Calculated properties

crystal	space group	case	theory	remark	result
amorphous mixed oxide of indium, gallium and zinc in the atomic proportions 1:1:4	-	O atom (neighbours Ga at 1.87 Å (which has 4 O), Zn at 1.94 Å (4 O), In at 2.13 Å (5 O); 2.86 Å from the defect) at an O vacancy (charge +2; the missing O was bonded to 1 In and 2 Zn; nearest metals Zn at 1.9 Å, Zn at 2.2 Å, Zn at 2.6 Å, In at 3.0 Å and In at 3.4 Å), 1 eV broadening, energy scale calibrated to ZnO's measured peak	r2SCAN with a full core hole	such values missed their lab check; a learned potential made the glass	onset energy of the oxygen K-edge NEXAFS spectrum at the 0.25 Mb level 531.45 eV; center of mass of the O K-edge XAS spectrum between 528 and 548 eV 538.46 eV; O K-edge XAS peak position (1st of 3 peaks) 534.8 eV; O K-edge absorption peak energy (2nd of 3 peaks) 536.8 eV; photon energy at the 3rd of 3 O K-edge absorption maxima 544.9 eV
β-Si3N4(0001) with 6.0 F and 6.0 NH per nm²	-	ligand transfer F* + GeCl4 → Cl* + GeFCl3, which hands Cl to a top Si atom (originally bonded to 3 N and 1 F), 1.50 nm² cell	r2SCAN+rVV10	-	atomic charge of the reacting Si atom at the transition state from Bader analysis 3.12 e; atomic charge of the reacting F atom at the transition state from Bader analysis -0.78 e; atomic charge of the reacting Ge atom at the transition state from Bader analysis 2.08 e; atomic charge of the reacting Cl atom at the transition state from Bader analysis -0.59 e
InGaZnO4	P2/m	N_{O}-N_{O} complex, Ga and Zn ordered in rows, charge +2, spin 1, on the O site with 2 Ga and 2 Zn at a mean 1.99 Å and the O site with 3 In and 1 Zn at a mean 2.12 Å, about C1 symmetry, nucleus: Ga with 4 O at 1.87 to 2.13 Å and 1 N at 2.00 Å, 2.81 Å from the atom with the most spin	hybrid DFT (HSE06)	the ground state is unsure	⁶⁹Ga quadrupole coupling constant -16.4 MHz; asymmetry parameter η 0.89; ∫(ρ↑ − ρ↓) dV over the atom's Voronoi cell 0.058 electrons; s-orbital spin population in the atom's PAW sphere 0.022 electrons; local p-channel spin population (PAW-sphere projection) 0.033 electrons; atomic d spin population ρ_d (PAW sphere) 0.011 electrons
bare Si0.5Ge0.5(100), with buckled dimers (p(2×2))	-	surface Si atom (bonded to Si and Ge, and to O of the adsorbate; 0.7 Å below the adsorbate-free surface's top heavy atom) beside adsorbed atomic O, coverage 0.82 per nm²	r2SCAN+rVV10	one random arrangement of the alloy; a bond of the surface opens	d(Si–Si) 2.31 Å; silicon–germanium bond length 2.40 Å; d(Si–O_ads) 1.62 Å
a-InGaO (In:Ga = 2:1)	-	O atom (neighbours Ga at 1.83 Å (which has 4 O), Ga at 1.96 Å (6 O), In at 2.16 Å (6 O)), defect-free, quenched sample 2, 1 eV broadening, energy scale calibrated to ZnO's measured peak	r2SCAN with a full core hole	not checked against measurements; a learned potential made the glass	oxygen K-edge photoabsorption cross section at peak 1 of 3 1.29 Mb; O K-edge XANES peak height (absolute cross section, 2nd of 3 peaks) 0.78 Mb; O K-edge XANES peak cross-section (peak 3 of 3) 0.72 Mb
a-InZnO (In:Zn = 1:1)	-	In atom (bonded to 5 O; 3.66 Å from the defect) at interstitial H (charge -1; as H on metal; nearest metals Zn at 1.7 Å, In at 1.9 Å, Zn at 2.9 Å, Zn at 3.3 Å and Zn at 3.4 Å)	HSE06 on r2SCAN geometries	such values missed their lab check, which had only other elements; a learned potential made the glass; usually not the lowest form at this charge; includes a lasting rearrangement of the glass	¹¹⁵In nuclear quadrupole coupling constant (C_Q) -214 MHz
(110)-oriented molybdenum with 1.2 × 10¹⁴ bromine atoms/cm² added to its bare surface	-	recoil ejection of MoBr from the surface, kick along the outward normal to the group MoBr as a whole with ligands that it shared with its neighbours, which has 10 Mo-Mo and 2 Br-Mo bonds to the surface and whose Mo lies 2.09 Å below the highest atom, 0.84 nm² cell at 0 K	r2SCAN+rVV10 on r2SCAN geometries	the same calculation in r2SCAN missed its lab check on differences between elements' cohesive energies	neutral MoBr removal energy at frozen geometry 8.86 eV
elementary step RuCl2(CO)3* + B* → RuCl(CO)3* + BCl* on Ru(0001)	-	-	harmonic transition-state theory on RPBE//rev-vdW-DF2	a ligand is bound by another atom than usual	log10 of the reverse rate constant in s⁻¹ at 300 °C, per site at unit coverages 0.0
a-InGaO (In:Ga = 3:1)	-	O atom (neighbours In at 2.13 Å (which has 6 O), In at 2.14 Å (6 O), In at 2.14 Å (6 O), In at 2.30 Å (6 O)), defect-free, quenched sample 5, 1 eV broadening, energy scale calibrated to ZnO's measured peak	LAK with a full core hole on r2SCAN geometries	not checked against measurements; a learned potential made the glass	oxygen K-edge photoabsorption cross section at peak 1 of 2 1.15 Mb; O K-edge XANES peak height (absolute cross section, 2nd of 2 peaks) 0.85 Mb
wurtzite BeO	P6_3mc	point defect H_{i}, net spin 0 μB at charge +1 and 1 μB at charge 0, in a metastable form at charge +1	DD-r2SCAN	one charge is never the lowest (negative U); other motions may carry the capture; one vibration describes it poorly; the carrier changes its orbital on the way; such barriers missed their lab check, and real ones can be far lower	Marcus activation energy for hole capture by the defect in charge state 0 0.40 eV
scission by aqueous HF2⁻ of the Zr–N bond in a ZrF3-NH2 cluster modeling the oxidized surface of zirconium nitride	-	3 further explicit waters, etchant at 1 mol/L, a path on which the metal first binds the new group	ωB97M-V/C-PCM//B3LYP-D4	this method missed its lab check; includes the metal's uptake of water; the metal may hold too few waters	free energy of the product complex with respect to the isolated reactants at 25 °C -249.1 kJ mol⁻¹
α-quartz SiO2	-	F_{i}-Zr_{Si} complex, charge 0, spin 1/2, about C1 symmetry, nucleus: Si with 4 O at 1.61 to 1.63 Å, 3.53 Å from the atom with the most spin	DD-PBE0 on HSE06 geometries	-	∫(ρ↑ − ρ↓) dV over the atom's Voronoi cell 0.000 electrons
a-InZnO (In:Zn = 2:1)	-	Zn atom (bonded to 4 O at 1.93 to 2.03 Å) (the lower in coupling of 2 such), defect-free, quenched sample 4	DFT (r2SCAN)	such values missed their lab check; a learned potential made the glass	QCC C_Q for Zn-67 -15.7 MHz; electric field gradient asymmetry parameter 0.58
O-deficient site (V_O) with added F close to the a-ZrO2/a-Al2O3 interface	-	0.1 Å into the amorphous Al2O3 from interface 1	DFT (r2SCAN)	one site in one model; the defect moves or rebonds away from this site; a lower structure may be missing; includes a wider rearrangement of the stack; not checked against measurements	detachment energy of fluorine as a free atom, with the charge state staying at +2 2.05 eV; detachment energy of fluorine as a free atom when the Fermi level lies at the valence band edge of amorphous ZrO2 2.19 eV; energy gain on capture of a free F atom (positive if bound), Fermi level at the centre of the a-ZrO2 gap 4.19 eV
gaseous Sb(SH)2	-	name: bis(sulfanyl)antimony	binary-encounter-Bethe (BEB) theory on G0W0 levels//ωB97X-D3(BJ)	not checked against measurements	total cross section for ionization by electron impact at 50 eV 14.0 Å²; total cross section for ionization by electron impact at 70 eV 13.7 Å²; total cross section for ionization by electron impact at 100 eV 12.6 Å²; total cross section for ionization by electron impact at 200 eV 9.09 Å²; total cross section for ionization by electron impact at 500 eV 4.97 Å²; total cross section for ionization by electron impact at 1000 eV 2.92 Å²
amorphous mixed oxide of indium, gallium and zinc in the atomic proportions 2:3:1	-	O atom (neighbours Ga at 1.89 Å (which has 5 O), In at 2.12 Å (5 O), In at 2.34 Å (6 O), In at 2.42 Å (4 O); 2.52 Å from the defect) at an O vacancy (charge 0; the missing O was bonded to 2 In, 1 Ga and 1 Zn; nearest metals In at 1.9 Å, Ga at 2.2 Å, Zn at 2.4 Å, In at 2.8 Å and Ga at 3.5 Å)	LAK on r2SCAN geometries	such values missed their lab check; a learned potential made the glass; the sign means little, as η is near 1	¹⁷O quadrupolar coupling constant C_Q -2.57 MHz; electric field gradient asymmetry parameter 1